Q: What does r²SCAN+rVV10 give for the etch step (*Si)SiH2Cl → *SiCl + SiH2(g) (SiH2 leaving) on hydrogen-terminated silicon (111) with one Si-H bond per top-layer atom (computational cell spanning 1.15 nm² in the surface plane)?
A: The zero-point correction to the reaction energy (to the separated products) is -0.17 eV.

Task: estimate the HISS result for Al substituting for In, with extra H, close to the interface of amorphous Al$_{2}$O$_{3}$ with bixbyite-type In$_{2}$O$_{3}$(001) (1.1 Å past interface 1 into the bixbyite In$_{2}$O$_{3}$) (remark: one site in one model; not checked against measurements).
Answer: passivation reaction energy with respect to H$_{2}$ molecules, with the Fermi level at midgap of bixbyite In$_{2}$O$_{3}$ (negative = exothermic) -2.85 eV